Computed values

Within HSE06 on r²SCAN geometries, a Zn atom (neighbours O at 1.94, 1.95, 1.99 and 2.04 Å; nearest metal Zn at 2.76 Å; 2.49 Å from the defect) at interstitial H (charge +1; as a hydroxyl; nearest metals Zn at 2.2 Å, Zn at 2.4 Å, Zn at 2.5 Å, Zn at 2.6 Å and Zn at 3.0 Å) in amorphous ternary oxide containing indium and zinc in a mole ratio of 1 to 5 (remark: such values missed their lab check; a learned potential made the glass; includes a lasting rearrangement of the glass) is found to have a ⁶⁷Zn NQCC (C_Q) of 21.8 MHz and a quadrupole asymmetry parameter η of 0.65.
Within r²SCAN with semicore states, a Zn atom (bonded to 4 O at 1.94 to 1.98 Å) in amorphous In-Zn oxide (In:Zn = 2:1) (defect-free, quenched sample 3) (remark: such values missed their lab check; a learned potential made the glass) is found to have a ⁶⁷Zn NQCC (C_Q) of 18.6 MHz.
A Zn atom (bonded to 4 O; 3.06 Å from the defect) at interstitial H (charge -1; as H on metal; nearest metals Zn at 1.7 Å, In at 2.0 Å, In at 2.8 Å, Zn at 3.1 Å and Ga at 3.4 Å) in amorphous In-Ga-Zn-O (In:Ga:Zn = 1:1:2) was studied in r²SCAN (remark: such values missed their lab check; a learned potential made the glass; usually not the lowest form at this charge), where its ⁶⁷Zn NQCC (C_Q) equals 31.1 MHz and its quadrupole asymmetry parameter η equals 0.82.
Within r²SCAN, a Zn atom (bonded to 4 O; to 5 O without the defect; 3.64 Å from the defect) at interstitial H (charge -1; as a hydroxyl; nearest metals In at 2.6 Å, Ga at 2.6 Å, In at 2.7 Å, Ga at 2.8 Å and In at 2.8 Å) in amorphous In-Ga-Zn-O (In:Ga:Zn = 2:3:1) (remark: such values missed their lab check; a learned potential made the glass; metals trap two of the electrons, and in HSE06 such forms are almost never as stable as charge +1; includes a lasting rearrangement of the glass) is found to have a ⁶⁷Zn NQCC (C_Q) of -25.7 MHz and a quadrupole asymmetry parameter η of 0.72.
Within HSE06 on r²SCAN geometries, a Zn atom (bonded to 5 O; 3.49 Å from the defect) at an O vacancy (charge 0; the missing O was bonded to 3 In and 1 Zn; nearest metals In at 1.9 Å, Zn at 1.9 Å, In at 2.1 Å, In at 3.2 Å and Zn at 3.5 Å) in amorphous In-Ga-Zn oxide (In:Ga:Zn = 3:2:1) (remark: such values missed their lab check; a learned potential made the glass; it may ionize in a larger cell) is found to have a ⁶⁷Zn NQCC (C_Q) of 15.6 MHz.
A Zn atom (neighbours O at 1.92, 1.95, 2.02 and 2.11 Å; nearest metal Ga at 2.83 Å; 3.29 Å from the defect) at an O vacancy (charge +2; the missing O was bonded to 3 Ga; nearest metals Ga at 1.8 Å, Ga at 1.8 Å, Ga at 2.3 Å, Zn at 3.3 Å and Zn at 3.4 Å) in amorphous ternary oxide containing gallium and zinc in a mole ratio of 1 to 1 was studied in HSE06 on r²SCAN geometries (remark: such values missed their lab check; a learned potential made the glass; includes a lasting rearrangement of the glass), where its ⁶⁷Zn NQCC (C_Q) equals -21.6 MHz and its quadrupole asymmetry parameter η equals 0.59.
A Zn atom (bonded to 3 O and 1 H; to 4 O without the defect; 1.97 Å from the defect) at an O vacancy holding one H (charge +1; as H on metal; the missing O was bonded to 1 Ga and 3 Zn; nearest metals Ga at 1.9 Å, Zn at 2.0 Å, Zn at 2.5 Å, Zn at 2.6 Å and Zn at 3.5 Å) in amorphous Ga-Zn oxide (Ga:Zn = 1:2) was studied in LAK on r²SCAN geometries (remark: such values missed their lab check; a learned potential made the glass), where its ⁶⁷Zn NQCC (C_Q) equals 33.8 MHz.
A Zn atom (bonded to 4 O at 1.95 to 1.97 Å) in amorphous ternary oxide containing indium and zinc in a mole ratio of 1 to 3 (quenched, defect-free, sample ID 6) was studied in r²SCAN with semicore states (remark: such values missed their lab check; a learned potential made the glass), where its ⁶⁷Zn NQCC (C_Q) equals 11.5 MHz.
Within HSE06 on r²SCAN geometries, a Zn atom (bonded to 6 O; 3.52 Å from the defect) at an O vacancy holding two H (charge 0; as two H on metals; the missing O was bonded to 1 In and 2 Zn; nearest metals Zn at 2.0 Å, In at 2.0 Å, Zn at 2.3 Å, In at 3.2 Å and Ga at 3.5 Å) in amorphous In-Ga-Zn-O (In:Ga:Zn = 3:1:2) (remark: such values missed their lab check; a learned potential made the glass) is found to have a ⁶⁷Zn NQCC (C_Q) of 12.0 MHz.
Within LAK on r²SCAN geometries, a Zn atom (neighbours O at 1.95, 1.96 and 2.10 Å; H at 1.64 Å; nearest metal Ga at 2.91 Å; 1.64 Å from the defect) at an O vacancy holding one H (charge +1; as H on metal; the missing O was bonded to 2 Ga and 1 Zn; nearest metals Ga at 1.6 Å, Zn at 1.9 Å, Ga at 2.1 Å, Zn at 3.4 Å and Zn at 3.7 Å) in amorphous ternary oxide containing gallium and zinc in a mole ratio of 2 to 1 (remark: such values missed their lab check; a learned potential made the glass) is found to have a ⁶⁷Zn NQCC (C_Q) of 21.0 MHz and a quadrupole asymmetry parameter η of 0.33.
Within LAK on r²SCAN geometries, a Zn atom (with a share of the trapped electrons; neighbours O at 2.01, 2.03 and 2.06 Å; nearest metal Zn at 2.40 Å; 1.91 Å from the defect) at an O vacancy holding one H (charge -1; as H on metal; the missing O was bonded to 1 In and 3 Zn; nearest metals Zn at 1.9 Å, Zn at 2.1 Å, In at 2.3 Å, Zn at 2.4 Å and Zn at 2.8 Å) in amorphous ternary oxide containing indium and zinc in a mole ratio of 1 to 2 (remark: such values missed their lab check; a learned potential made the glass; it may ionize in a larger cell; metals trap two of the electrons, and in HSE06 such forms are almost never as stable as charge +1) is found to have a ⁶⁷Zn NQCC (C_Q) of 15.9 MHz and a quadrupole asymmetry parameter η of 0.85.
A Zn atom (bonded to 5 O; 3.67 Å from the defect) at interstitial H (charge +1; as a hydroxyl; nearest metals Ga at 2.4 Å, Ga at 2.5 Å, Ga at 2.7 Å, Ga at 3.1 Å and Ga at 3.4 Å) in amorphous Ga-Zn oxide (Ga:Zn = 5:1) was studied in r²SCAN (remark: such values missed their lab check; a learned potential made the glass; includes a lasting rearrangement of the glass), where its ⁶⁷Zn NQCC (C_Q) equals 34.5 MHz and its quadrupole asymmetry parameter η equals 0.60.
Within LAK on r²SCAN geometries, a Zn atom (bonded to 4 O; 3.50 Å from the defect) at an O vacancy (charge 0; the missing O was bonded to 1 Ga and 3 Zn; nearest metals Zn at 1.4 Å, Ga at 1.6 Å, Zn at 2.4 Å, Zn at 2.6 Å and Zn at 3.3 Å) in amorphous In-Ga-Zn-O (In:Ga:Zn = 1:3:6) (remark: such values missed their lab check; a learned potential made the glass; includes a lasting rearrangement of the glass) is found to have a ⁶⁷Zn NQCC (C_Q) of 17.8 MHz.
Within LAK on r²SCAN geometries, a Zn atom (neighbours O at 1.93 and 1.96 Å; H at 1.62 Å; nearest metal Ga at 2.65 Å; 1.59 Å from the defect) at an O vacancy with one H 2.4 Å away (charge -1; as H on metal; the missing O was bonded to 1 Ga and 2 Zn; the metals nearest to the vacant site are Zn at 1.5 Å, Ga at 1.6 Å, Zn at 1.6 Å, Zn at 3.5 Å and Ga at 3.6 Å) in InGaZnO₄ (amorphous, low density, 5.24 g/cm³) (remark: such values missed their lab check; a learned potential made the glass; metals trap two of the electrons, and in HSE06 such forms are almost never as stable as charge +1) is found to have a ⁶⁷Zn NQCC (C_Q) of 16.9 MHz and a quadrupole asymmetry parameter η of 0.69.
Within r²SCAN, a Zn atom (bonded to 4 O; 3.25 Å from the defect) at interstitial H (charge -1; as a hydroxyl; nearest metals Ga at 2.4 Å, Ga at 2.5 Å, Ga at 2.6 Å, Ga at 3.0 Å and In at 3.1 Å) in amorphous In-Ga-Zn oxide (In:Ga:Zn = 1:4:1) (remark: such values missed their lab check; a learned potential made the glass; metals trap two of the electrons, and in HSE06 such forms are almost never as stable as charge +1) is found to have a ⁶⁷Zn NQCC (C_Q) of -17.1 MHz and a quadrupole asymmetry parameter η of 0.25.
Within LAK on r²SCAN geometries, a Zn atom (bonded to 4 O; 3.76 Å from the defect) at an O vacancy holding one H (charge +1; as H on metal; the missing O was bonded to 4 Zn; nearest metals Zn at 1.6 Å, Zn at 2.0 Å, Zn at 2.1 Å, Zn at 2.9 Å and Zn at 3.5 Å) in amorphous ternary oxide containing gallium and zinc in a mole ratio of 1 to 5 (remark: such values missed their lab check; a learned potential made the glass; the sign means little, as η is near 1) is found to have a ⁶⁷Zn NQCC (C_Q) of 23.6 MHz.